According to PET-OMat-S (machine-learned potential), Cd3SSeTe (space group Cm) (Cm atomic arrangement with 57% mixed pairs) has an energy measured from that of the Cm ordering with an unlike-pair fraction of 71% of 1.635 meV per atom.

According to GFN1-xTB (tight binding), AlGaInP3 (space group Cm) (Cm atomic arrangement with 57% mixed pairs) has an energy measured from that of the Cm ordering with an unlike-pair fraction of 71% of 12.08 meV per atom.

According to PBEsol, InGaAlN3 (space group Cc) has an energy measured from that of the Cm ordering with an unlike-pair fraction of 71% of -0.390 meV per atom.